Task: estimate the BSE on r2SCAN result for delafossite AgLuO₂.
Answer: oxygen K-edge XANES linear dichroic signal 3.098 Mb and energy of the first O K-edge peak below the conduction band minimum (BSE) 0.8 eV

Task: estimate the BSE on r2SCAN result for orthorhombic YLaO₃ (Pnma).
Answer: oxygen K-edge XANES linear dichroic signal 0.96 Mb and energy of the first O K-edge peak below the conduction band minimum (BSE) 0.7 eV

Q: What does BSE on r2SCAN give for monoclinic VAgOF₄ (P2₁/c)?
A: The oxygen K-edge XANES linear dichroic signal is 3.75 Mb and the energy of the first O K-edge peak below the conduction band minimum (BSE) is 3.3 eV.

Q: What does BSE on r2SCAN give for K4Pd(PO4)2 (P-1)?
A: The oxygen K-edge XANES linear dichroic signal is 4.28 Mb and the energy of the first O K-edge peak below the conduction band minimum (BSE) is 3.5 eV.

Task: estimate the BSE on r2SCAN result for ErBO3 (C2/c).
Answer: oxygen K-edge XANES linear dichroic signal 1.99 Mb and energy of the first O K-edge peak below the conduction band minimum (BSE) 1.6 eV

Q: What does BSE on r2SCAN give for β-VAg₃O₄?
A: The oxygen K-edge XANES linear dichroic signal is 0.24 Mb and the energy of the first O K-edge peak below the conduction band minimum (BSE) is 0.1 eV.

Q: What does BSE on r2SCAN give for zavaritskite (BiOF)?
A: The oxygen K-edge XANES linear dichroic signal is 2.75 Mb and the energy of the first O K-edge peak below the conduction band minimum (BSE) is 0.1 eV.

Q: What does BSE on r2SCAN give for monoclinic N₂O₄?
A: The oxygen K-edge XANES linear dichroic signal is 6.56 Mb and the energy of the first O K-edge peak below the conduction band minimum (BSE) is 5.5 eV.

Q: What does BSE on r2SCAN give for Rb2PO3 (C2/m)?
A: The oxygen K-edge XANES linear dichroic signal is 3.47 Mb and the energy of the first O K-edge peak below the conduction band minimum (BSE) is 1.3 eV.

Task: estimate the BSE on r2SCAN result for orthorhombic AgKCO₃ (Ibca).
Answer: oxygen K-edge XANES linear dichroic signal 2.883 Mb and energy of the first O K-edge peak below the conduction band minimum (BSE) 1.8 eV

Q: What does BSE on r2SCAN give for monoclinic ZnBa₂O₃ (C2/c)?
A: The oxygen K-edge XANES linear dichroic signal is 2.48 Mb and the energy of the first O K-edge peak below the conduction band minimum (BSE) is 0.6 eV.

Q: What does BSE on r2SCAN give for keatite (SiO2) (P43212)?
A: The oxygen K-edge XANES linear dichroic signal is 0.411 Mb and the energy of the first O K-edge peak below the conduction band minimum (BSE) is -0.7 eV.

Q: What does BSE on r2SCAN give for orthorhombic AuKO₂ (Pmmm)?
A: The oxygen K-edge XANES linear dichroic signal is 5.39 Mb and the energy of the first O K-edge peak below the conduction band minimum (BSE) is 1.9 eV.

Q: What does BSE on r2SCAN give for tetragonal DyLiOSe (P4/nmm)?
A: The oxygen K-edge XANES linear dichroic signal is 1.01 Mb and the energy of the first O K-edge peak below the conduction band minimum (BSE) is -2.1 eV.

Task: estimate the BSE on r2SCAN result for orthorhombic Ag₂SeO₄ (Fddd).
Answer: oxygen K-edge XANES linear dichroic signal 0.978 Mb and energy of the first O K-edge peak below the conduction band minimum (BSE) 0.3 eV

Task: estimate the BSE on r2SCAN result for orthorhombic AlOF (Pnma).
Answer: oxygen K-edge XANES linear dichroic signal 1.54 Mb and energy of the first O K-edge peak below the conduction band minimum (BSE) 0.1 eV

Task: estimate the BSE on r2SCAN result for tetragonal SrBa₄O₅ (I4/m).
Answer: oxygen K-edge XANES linear dichroic signal 0.55 Mb and energy of the first O K-edge peak below the conduction band minimum (BSE) -0.7 eV

Q: What does BSE on r2SCAN give for tetragonal ZrOTe (P4/nmm)?
A: The oxygen K-edge XANES linear dichroic signal is 1.39 Mb and the energy of the first O K-edge peak below the conduction band minimum (BSE) is -0.1 eV.

Task: estimate the BSE on r2SCAN result for tetragonal Bi₂CeO₄Se (P4/mmm).
Answer: oxygen K-edge XANES linear dichroic signal 0.74 Mb and energy of the first O K-edge peak below the conduction band minimum (BSE) 0.4 eV

Task: estimate the BSE on r2SCAN result for Na2C2O4 (P21/c).
Answer: oxygen K-edge XANES linear dichroic signal 6.29 Mb and energy of the first O K-edge peak below the conduction band minimum (BSE) 4.5 eV

Task: estimate the BSE on r2SCAN result for tetragonal Cu₂BaO₂ (I4₁/amd).
Answer: oxygen K-edge XANES linear dichroic signal 1.87 Mb and energy of the first O K-edge peak below the conduction band minimum (BSE) -0.3 eV

Task: estimate the BSE on r2SCAN result for rhombohedral CdPrPO (R-3m).
Answer: oxygen K-edge XANES linear dichroic signal 1.78 Mb and energy of the first O K-edge peak below the conduction band minimum (BSE) 0.4 eV

Task: estimate the BSE on r2SCAN result for trigonal Zn₇MgO₈ (P3m1).
Answer: oxygen K-edge XANES linear dichroic signal 0.77 Mb and energy of the first O K-edge peak below the conduction band minimum (BSE) -2.4 eV

Q: What does BSE on r2SCAN give for K2Mo2O7 (P-1)?
A: The oxygen K-edge XANES linear dichroic signal is 4.26 Mb and the energy of the first O K-edge peak below the conduction band minimum (BSE) is 2.7 eV.